{"compound": "ordered Hf0.25Zr0.75O2", "space_group": "P-4m2, no. 115", "method": "DFT (r2SCAN)", "calculated direct gap E_g,dir [eV]": 4.650}